Calculated properties

When SiMe3Cl adsorbed on bare Ni(100) (coverage 1.04 per nm², intact) is calculated with r2SCAN+rVV10 (remark: at best metastable, as a reacted form is lower in r2SCAN+rVV10), the shortest Cl-Ni bond length between adsorbate and surface is 2.32 Å, the largest-magnitude change in Si-Cl bond length on adsorption (signed) is 0.066 Å and the largest-magnitude change in Si-C bond length on adsorption (signed) is -0.010 Å.